Computed values

Calculations on a Sb-on-Ge substitution in GeO glass (atomic ratio Ge:O = 33.3:66.7) (average over sites) with DFT-r2SCAN (remark: the same calculation in HSE06 failed its lab check; a learned potential made the glass) yield a transition level above valence band (+1/0) of 2.29 eV, a transition level above valence band (0/-1) of 2.27 eV and a transition level above valence band (+1/-1) of 2.28 eV.

With r²SCAN+rVV10, we obtain for TaGaBiOx glass (Ta:Ga:Bi = 52:26:22) (remark: a learned potential made the glass) a mean Born charge (Bi) of 4.10 e, a mean Born charge (Ga) of 3.18 e, a mean Born charge (O) of -2.41 e and a mean Born charge (Ta) of 5.94 e.

With DFT-HSE06, we obtain for a Co-on-Si substitution in SiNO glass (atomic ratio Si:N:O = 36.4:18.2:45.5) (remark: this method missed its lab check in oxides; a learned potential made the glass; HSE06 spreads holes too much in silica; only 2 of 6 sites gave a value) a standard deviation over sites of the vertical level above valence band (charge +1 to 0) of 0.29 eV.

Calculations on amorphous C58Si42 at 2.608 g/cm³ with r²SCAN+rVV10 (remark: a learned potential made the glass) yield a harmonic heat capacity (100 K) of 0.163 J/(g K), a harmonic heat capacity (150 K) of 0.337 J/(g K), a harmonic heat capacity (200 K) of 0.504 J/(g K), a harmonic heat capacity (250 K) of 0.649 J/(g K), a harmonic heat capacity (300 K) of 0.768 J/(g K) and a harmonic heat capacity (400 K) of 0.940 J/(g K).